First-principles data

PtAg2Cu3 (space group R3m), (11-20) surface, 8.1 Å film / GGA-PBEsol / surface energy per unit area: 1.6 J/m²
Sc2MnFeCGe2 (space group Cm), (010) surface, 9.2 Å film / DFT-LDA (remark: doubtful: it includes the strain energy of another functional's geometry) / surface energy per unit area: 2.5 J/m²
cubic RuFeAl2 (110) surface (space group Fm-3m, No. 225), 8.3 Å thick / MS-PBEl (remark: doubtful: it includes the strain energy of another functional's geometry) / surface energy per unit area: 2.0 J/m²
BaAgBiTe3 (space group P21/m), (010) surface, 4.5 Å film / r²SCAN / surface energy per unit area: 0.3 J/m²
hexagonal Fe3Al2Ge (10-10) surface (space group P6_3/mmc, No. 194), 12.6 Å thick / GGA-PBEsol / surface energy per unit area: 2.2 J/m²
tetragonal YAu2Ga2 (100) surface (space group P4/nmm, No. 129), 6.4 Å thick / PET-MAD-S 1.6 (machine-learned potential) / surface energy per unit area: 1.2 J/m²
monoclinic Ag8Cu (001) surface (space group C2/m, No. 12), 10.7 Å thick / WC / surface energy per unit area: 1.3 J/m²
cubic ZrPtPdIn (110) surface (space group F-43m, No. 216), 9.3 Å thick / r²SCAN / surface energy per unit area: 1.4 J/m²
tetragonal ScHf4Rh5 (101) surface (space group P4/mmm, No. 123), 12.6 Å thick / GGA-PBEsol / surface energy per unit area: 2.4 J/m²
MgHfO3 (space group R-3), (10-11) surface, 17.5 Å film / r²SCAN / surface energy per unit area: 1.7 J/m²
tetragonal Cu8In (100) surface (space group I4/mmm, No. 139), 7.8 Å thick / DFT-LDA (remark: doubtful: it includes the strain energy of another functional's geometry) / surface energy per unit area: 2.2 J/m²
monoclinic ZrTiSiGe (010) surface (space group Pm, No. 6), 16.6 Å thick / GGA-PBEsol / surface energy per unit area: 1.9 J/m²
trigonal ScIn2N3 (11-20) surface (space group P3m1, No. 156), 3.5 Å thick / GGA-PBEsol / surface energy per unit area: 1.3 J/m²
PtAu (space group P4/nmm), (110) surface, 7.9 Å film / WC (remark: doubtful: it includes the strain energy of another functional's geometry) / surface energy per unit area: 1.9 J/m²
orthorhombic CaAs2 (001) surface (space group Pnma, No. 62), 5.2 Å thick / mBEEF (remark: doubtful: it includes the strain energy of another functional's geometry) / surface energy per unit area: 0.6 J/m²
monoclinic Ag2CdSiSSe3 (010) surface (space group Cm, No. 8), 4.1 Å thick / PET-OMat-S (machine-learned potential) / surface energy per unit area: 0.3 J/m²
rhombohedral Co3Al4 (0001) surface (space group R-3m, No. 166), 12.8 Å thick / DFT-LDA (remark: doubtful: it includes the strain energy of another functional's geometry) / surface energy per unit area: 2.0 J/m²
trigonal Pt3Cu2 (10-10) surface (space group P-3m1, No. 164), 7.0 Å thick / r²SCAN / surface energy per unit area: 2.1 J/m²
HfTi5In6 (space group Immm), (001) surface, 19.0 Å film / r2SCAN+SOC / surface energy per unit area: 1.4 J/m²
MgY3Ir2RhZn2 (space group Amm2), (010) surface, 6.2 Å film / r2SCAN+SOC (remark: doubtful: it includes the strain energy of another functional's geometry) / surface energy per unit area: 1.6 J/m²
rhombohedral TaNb2WC4 (11-20) surface (space group R3m, No. 160), 4.7 Å thick / rev-vdW-DF2 (remark: doubtful: it includes the strain energy of another functional's geometry) / surface energy per unit area: 3.4 J/m²
rhombohedral Pd5Ni (10-10) surface (space group R32, No. 155), 6.7 Å thick / GGA-PBEsol / surface energy per unit area: 1.9 J/m²
hexagonal Ca2VIr3 (10-10) surface (space group P6_3/mmc, No. 194), 4.7 Å thick / r²SCAN / surface energy per unit area: 1.6 J/m²
hexagonal YAgAl (11-20) surface (space group P-6m2, No. 187), 6.9 Å thick / GGA-PBEsol (remark: doubtful: the cells may differ in a second way, such as a distortion that only some of them made, so their differences needn't come from the stated change) / surface energy per unit area: 1.4 J/m²